First-principles data

1. peroxo species hosting self-trapped holes (charge state +2) in amorphous In-Ga-Zn-O (cation composition 2:1:3), on atoms within a few Å of an O site at the VBM, initial bond lengths O–Zn 1.89, 1.92, 1.96 Å and O–In 2.11 Å: HSE06 (relaxed in HSE06) (remark: a learned potential made the glass; not checked against measurements, and a related check on crystals missed; one site in one model) defect correlation energy U_eff -1.05 eV
2. O2 adsorbed on the Ru(0001) surface at an ethylbenzene precoverage of 1.3 nm⁻², 1.59 nm² cell, PhEt: ethylbenzene: r²SCAN+rVV10//rev-vdW-DF2 (remark: the same calculation in rev-vdW-DF2 missed its lab check on clean surfaces; an adsorbed state may be short-lived) binding energy to the surface (negative if bound) -2.21 eV
3. gas-phase dissociation InMe3 → InMe2 + CH3: B2GP-PLYP-D3(BJ)//ωB97X-D3(BJ) (remark: not checked against measurements) D_0 2.63 eV
4. argon–zirconium neutral-atom pair in isolation, lowest state found, E_int/Vnn, with Vnn the nuclear repulsion energy: scalar-relativistic r²SCAN (remark: not checked against measurements; r2SCAN's free Zr atom has a configuration that isn't the lowest in CCSD(T)) screening function of the repulsive pair potential at 2.8 Å 1.79e-05, screening function of the repulsive pair potential at 3 Å 2.62e-06
5. atomic aluminum adsorbed as a layer on Mo(111), 1.2 nm² surface supercell: r²SCAN+rVV10//rev-vdW-DF2 (remark: not checked against measurements; lies above a mixture of thinner and denser layers in rev-vdW-DF2) average formation energy per adsorbate at a coverage of 2.5 nm⁻², relative to bulk Al -1.45 eV
6. H⁻ formation from gaseous MoH(CO) by electron-induced ion-pair dissociation, leaving Mo(CO)⁺: ωB97M-V//ωB97X-D3(BJ) (remark: not checked against measurements) thermochemical reaction threshold ΔE(0 K) 8.29 eV
7. cleavage of the Ge–Si bond by aqueous HF2⁻ in the GeF3-SiH3 cluster model of SiGe, 3 additional explicit H₂O, etchant at 1 mol L⁻¹, associative reaction path: ωB97M-V/SMD//B3LYP-D4 (remark: this method missed its lab check; no saddle was found, so a constrained structure stands in for it) ΔE‡_el (separated reactants → TS1, Ge-F bond formation) -29.0 kJ mol⁻¹
8. beta-Si3N4 (P63/m), O on N's site next to interstitial O, charge -3, on the N site with 3 Si at 1.73 to 1.74 Å: r2SCAN (remark: such values missed their lab check; the frozen core may make Si's shifts 10 to 20% too large) ΔEB(Si 2p) w.r.t. perfect bulk (initial-state approx., 1 atom, 1.3 Å from defect center) -2.14 eV, ΔEB(Si 2p) w.r.t. perfect bulk (initial-state approx., 1 atom, 1.4 Å from defect center) -1.80 eV, ΔEB(Si 2p) w.r.t. perfect bulk (initial-state approx., 1 atom, 2.2 Å from defect center) -2.72 eV, ΔEB(Si 2p) w.r.t. perfect bulk (initial-state approx., 1 atom, 2.9 Å from defect center) -1.38 eV, ΔEB(Si 2p) w.r.t. perfect bulk (initial-state approx., 1 atom, 3.7 Å from defect center) -1.54 eV
9. an adlayer of Cp on Si-terminated TaSi2(10-12), 1.53 nm² cell: rev-vdW-DF2 (remark: not checked against measurements) mean formation energy per adsorbate at 0.7 per nm², against CH4(g) and H2(g) 5.19 eV, mean formation energy per adsorbate at 1.3 per nm², against CH4(g) and H2(g) 5.26 eV, mean formation energy per adsorbate at 2.0 per nm², against CH4(g) and H2(g) 5.34 eV, mean formation energy per adsorbate at 2.6 per nm², against CH4(g) and H2(g) 5.40 eV, mean formation energy per adsorbate at 3.3 per nm², against CH4(g) and H2(g) 5.53 eV, mean formation energy per adsorbate at 3.9 per nm², against CH4(g) and H2(g) 5.60 eV
10. W in place of one Si atom 2.7 Å below the Si-terminated IrSi(011) surface, axes b < a < c: RPBE on rescaled rev-vdW-DF2 geometries (remark: the same calculation in rev-vdW-DF2 missed its lab check on pure metals; a whole plane shifted sideways, so it may depend on the slab's size) E_sub (W replacing Si, solid W and Si as references) 1.86 eV
11. amorphous InGaZnO4 of low density (5.53 g/cm³), In atom (bonded to 5 O at 2.09 to 2.42 Å), defect-free, quenched sample 2: r2SCAN (remark: such values missed their lab check, which had only other elements; a learned potential made the glass) indium-115 quadrupolar coupling C_Q -205 MHz, η (EFG) 0.43
12. amorphous SiO2 surface with an OH density of 4.1 nm⁻², reaction [C2H3O2]* + Mo(cht)(CO)3 → [C2H3O2]Mo(cht)(CO)2* + CO (Mo(cht)(CO)3 = tricarbonyl(cycloheptatriene)molybdenum) at a full inhibitor layer of acetic acid (bound by AcOH + OH* → C2H3O2* + H2O; 3.4 per nm²), less one molecule per cell,, 1.45 nm² slab cell, gas phase at 10 Pa: transition-state theory on ωB97M-V//r²SCAN+rVV10 (remark: not checked against measurements; an unconfirmed saddle; one patch of a glass that a learned potential made; the slab has a lower form; with estimated vibrations) log₁₀ of the net reaction rate per surface site (s⁻¹) at 150 °C, side reactions ignored -11.0, log₁₀ of the net reaction rate per surface site (s⁻¹) at 250 °C, side reactions ignored -9.1, log₁₀ of the net reaction rate per surface site (s⁻¹) at 350 °C, side reactions ignored -7.7
13. reaction [MoO2(C3H3O4)(OH)(H2O)] + C3H4O4 ⇌ [MoO2(C3H3O4)2(H2O)] + H2O in aqueous solution, ligand, in any protonation state: malonate: r²SCAN-D4/SMD//B3LYP-D4 with no outer waters (remark: not checked against measurements, and ωB97M-V/SMD's mean absolute error on binding constants is 8.1 log units) log10(Keq) at T = 25 °C -1.7
14. amorphous InGaZnO_x (In/Ga/Zn molar ratio 3/2/1), O atom (bonded to 1 In, 1 Ga and 1 Zn; to 2 In, 1 Ga and 1 Zn without the defect; 2.34 Å from the defect) at an O vacancy holding one H (charge +1; as H on metal; the missing O was bonded to 3 In and 1 Ga; nearest metals Ga at 2.1 Å, In at 2.2 Å, In at 2.3 Å, In at 2.6 Å and Zn at 3.6 Å): r2SCAN (remark: such values missed their lab check; a learned potential made the glass) ¹⁷O C_Q 5.67 MHz, η (EFG) 0.48
15. Li and P co-doped wurtzite GaN (12.5% and 12.5% of cation sites, respectively), zero external stress, random alloy modelled by one Ga36Li6P6N48 SQS, no domain walls: HSE06 (remark: the same calculation in r2SCAN+rVV10 missed its lab check) piezoelectric charge coefficient (d33) 1.6 pm/V, piezoelectric charge coefficient (d31) -1.1 pm/V, piezoelectric charge coefficient (d15) -2.7 pm/V, thin-film piezoelectric coefficient d33,f along c, substrate-clamped 0.97 pm/V
16. amorphous GaZnO_x (Ga/Zn = 1/2), O atom (bonded to 4 Zn; 3.17 Å from the defect) at interstitial H (charge +1; as a hydroxyl; nearest metals Zn at 2.3 Å, Ga at 2.4 Å, Ga at 2.8 Å, Zn at 3.0 Å and Zn at 3.1 Å): r2SCAN (remark: such values missed their lab check; a learned potential made the glass; includes a lasting rearrangement of the glass) ¹⁷O C_Q -1.52 MHz, η (EFG) 0.83
17. *Si(CH3)(OC(CH3)(CHC(CH3)(O))) → *SiOC(CH3)(CHC(CH3)(O)) + *CH3 step on iridium (111): RPBE//rev-vdW-DF2 transition-state energy relative to the adsorbed reactant 1.21 eV
18. amorphous InGaZnO_x (In/Ga/Zn molar ratio 4/2/3), In atom (neighbours O at 2.07, 2.09, 2.14, 2.24 and 2.28 Å; nearest metal In at 3.23 Å; 2.23 Å from the defect) at an O vacancy holding one H (charge 0; as H on metal; the missing O was bonded to 1 In, 1 Ga and 2 Zn; nearest metals In at 1.7 Å, In at 2.2 Å, In at 2.3 Å, Zn at 2.9 Å and Ga at 3.4 Å): LAK on r²SCAN geometries (remark: not checked against measurements; a learned potential made the glass; the isotropic part lacks core polarization; this form is never the stable one in HSE06) ¹¹⁵In Fermi contact hyperfine coupling -1.9 MHz, ¹¹⁵In A-tensor principal value (smallest by absolute value) -11.7 MHz, A_mid(¹¹⁵In) (hyperfine principal value of intermediate magnitude) -13.6 MHz, principal hyperfine parameter Aii of ¹¹⁵In (largest in magnitude) 19.6 MHz
19. acid attack by aqueous H3O⁺ that hydrolyzes the Si-N bond of the Si oxynitride model cluster Si(OSiH3)3-NHSiH3, 3 additional explicit H₂O, etchant at 1 mol L⁻¹, associative reaction path: r²SCAN-D4/SMD//B3LYP-D4 (remark: this method missed its lab check) Gibbs energy change ΔG for forming the prereaction complex from the separated reactants at 25 °C 34.2 kJ mol⁻¹, G_rel of the 1st TS (forming Si–O bond, 25 °C, zero at separated reactants) 58.0 kJ mol⁻¹, ΔG(separated reactants → intermediate adduct) at 25 °C 37.0 kJ mol⁻¹, ΔG(separated reactants → TS2) for Si–N bond cleavage with transfer of hydrogen at 25 °C 51.4 kJ mol⁻¹, ΔGPC relative to isolated reactants (T = 25 °C) -25.2 kJ mol⁻¹
20. W-substituted Co(0001) with 25% W in the first atomic layer: RPBE (remark: the added element's arrangement is assumed) work function 5.0 eV
21. H_i in a-In-Ga-Zn-O (In:Ga:Zn = 2:1:1), q = 0, H–Ga = 1.90 Å, nearest O at 2.36 Å from H: r2SCAN (remark: a learned potential made the glass) net Bader charge of H -0.10 e
22. gas-phase reaction B(CH2Ph)Cl2 → BCl2 + CH2Ph: a collision-limit estimate on CCSD(T)//PBE0-D3(BJ) (remark: not checked against measurements) log₁₀ of the upper-bound high-pressure-limit rate coefficient in s⁻¹ at 200 °C -22.7, log₁₀ of the upper-bound high-pressure-limit rate coefficient in s⁻¹ at 300 °C -15.3, log₁₀ of the upper-bound high-pressure-limit rate coefficient in s⁻¹ at 400 °C -10.1
23. amorphous InGaZnO_x (In/Ga/Zn molar ratio 2/2/1), Zn atom (bonded to 4 O; to 5 O without the defect; 3.96 Å from the defect) at interstitial H (charge -1; as a hydroxyl; nearest metals Ga at 2.3 Å, In at 2.6 Å, In at 2.7 Å, Ga at 2.7 Å and In at 2.9 Å): r2SCAN (remark: not checked against measurements; a learned potential made the glass; the structure isn't a minimum in HSE06; metals trap two of the electrons, and in HSE06 such forms are almost never as stable as charge +1; without the cell's charged background, about 0.2 eV higher per unit of positive charge; with the core hole its sign may differ) initial-state Zn 1s core-level shift (CLS) from the mean Zn binding energy in the defect-free film 0.07 eV, Zn 1s BE shift (initial state only, same atom, defective minus pristine) 0.14 eV
24. gaseous CoOCl2, name: dichlorooxocobalt: r²SCAN-D4//ωB97X-D3(BJ) (remark: not checked against measurements) IP_vert 11.20 eV, IE_ad (rearranged cation structure) 11.30 eV, vertical electron affinity EA_v 3.27 eV, negative-ion vertical detachment energy 4.52 eV